According to SevenNet-l3i5 (machine-learned potential), orthorhombic LaLuO2Cl2 (Imma) has a volume of 18.5 Å³ per atom. According to DFT (LDA), the (001) surface of rock-salt HfN (Fm-3m) (6.8 Å film) has a density of states within about 0.2 eV of the Fermi level of 0.337 states/eV per atom.